Computed values

When Mg$_{3}$Hf$_{4}$Zr$_{2}$ (P-1) (at 4 GPa) is calculated with SG4, the density of states N(E) averaged over approximately E$_{F}$ ± 0.2 eV is 0.582 states/eV per atom.
We ran rVV10 on Zr2SSeTe2 (P3m1, No. 156) (pressure: 1 GPa) and found that its density of states N(E) averaged over approximately E$_{F}$ ± 0.2 eV is 0.249 states/eV per atom.
When Rh$_{2}$AgSn (Fm-3m) is calculated with DFT-LDA, the density of states N(E) averaged over approximately E$_{F}$ ± 0.2 eV is 0.394 states/eV per atom and the Fermi velocity averaged over the Fermi surface is 5.183 10⁵ m/s.
We ran GGA-PBEsol on GaAl$_{4}$As$_{3}$N$_{2}$ (R3m) and found that its density of states N(E) averaged over approximately E$_{F}$ ± 0.2 eV is 0.103 states/eV per atom, its arithmetic mean of the Voigt and Reuss shear moduli is 35.57 GPa, its E$_{VRH}$ is 94.26 GPa, its single-crystal elastic constant C11 is 127.7 GPa, its single-crystal elastic constant C12 is 69.76 GPa and its single-crystal elastic constant C13 is 53.87 GPa.